Calculated properties

Calculations on trigonal NaSnSbTe₃ (P3m1) with G0W0 with the Wannier-Mott model (from r²SCAN) (remark: with the binding by the Wannier-Mott model) yield a theoretical optical gap E_opt from G_0W_0 plus the Bethe-Salpeter equation of 0.84 eV and an energy of the lowest-lying direct excitonic state at the G₀W₀+BSE level of 0.84 eV.
Calculations on tetragonal Sr₂NiWO₆ with r²SCAN (remark: not an altermagnet) yield a current spin polarization P (maximized over direction) of 0.00 %, a largest altermagnetic band splitting of 0.00 eV and an average altermagnetic spin splitting of 0.000 eV.
With r²SCAN+rVV10, we obtain for tetragonal Li₂ZnSnTe₄ (I4̄2m) a crystallographic density D_x of 4.81 g cm⁻³, an energy above the convex hull of competing phases of 17 meV per atom and an atomization energy per atom of 2.93 eV/atom.
Calculations on zinc-blende CdS (F-43m) with HSE yield a magnetization M of 0.00 Bohr magnetons per atom.
Calculations on rhombohedral PrInTe₂ (R3̄m) with r²SCAN+rVV10 yield a modulus of elasticity in shear of 20 GPa and a Young's modulus of elasticity of 50 GPa.
Calculations on CH4O2N2 (P212121) with r²SCAN+D4 yield a crystallographic density D_x of 1.75 g cm⁻³ and an energy above the convex hull of competing phases of 136 meV per atom.
With r²SCAN+U, we obtain for pyrochlore Y₂V₂O₇ a ΔH_f of -3.21 eV/atom.
With r²SCAN, we obtain for rhombohedral Ga₃AlO₆ (R3̄) a crystallographic density D_x of 5.90 g cm⁻³, an energy above the convex hull of competing phases of 21 meV per atom and an atomization energy per atom of 5.29 eV/atom.